Calculated properties

| Compound | Symmetry | Functional | Formation energy from the elements [eV per atom] |
|---|---|---|---|
| CRhV3 | C2/m | DFT-r2SCAN | -0.41 |
| STa6 | P-1 | DFT-r2SCAN | -0.32 |
| CuPdRhTi | Pmmm | DFT-r2SCAN | -0.58 |
| LiO12Pu3Rb4 | I4/m | r²SCAN+U | -2.43 |
| BPSe4 | I-4 | DFT-r2SCAN | -0.14 |
| Mn5MoNb4 | P4/mmm | DFT-r2SCAN | 0.08 |
| B2DyRu | Pnma | DFT-r2SCAN | -0.68 |
| Cu5Pt4 | I4/mmm | DFT-r2SCAN | -0.14 |
| C13H16N2O4 | P-1 | r²SCAN+rVV10 | -0.32 |
| Bi2SrTe4 | Cmcm | r²SCAN+rVV10 | -0.70 |
| Ca2MgBr6 | C2/m | r²SCAN+rVV10 | -2.09 |
| MgTe2Zn | Pmn21 | r²SCAN+rVV10 | -0.76 |
| PdCuSb4 | P21/c | DFT-r2SCAN | -0.11 |
| CaO8PuSe2 | P-1 | DFT-r2SCAN | -1.99 |
| B6Ce4Fe3 | R-3m | DFT-r2SCAN | -0.37 |
| GdHI2 | P63/mmc | r²SCAN+rVV10 | -1.39 |
| Cu2Pd3Zn | P4/mmm | DFT-r2SCAN | -0.32 |
| BLiP2Rb2 | C2/m | r²SCAN+rVV10 | -0.55 |
| Al2LaPt | Cmcm | DFT-r2SCAN | -1.02 |
| PdSnTe | P213 | DFT-r2SCAN | -0.42 |
| Al3FeV12 | Pmmm | DFT-r2SCAN | -0.15 |
| Ba2MgSn7 | P-4m2 | DFT-r2SCAN | -0.35 |
| Hf2PtV | P4/mmm | DFT-r2SCAN | -0.60 |
| MnPt2W | P4/mmm | DFT-r2SCAN | -0.45 |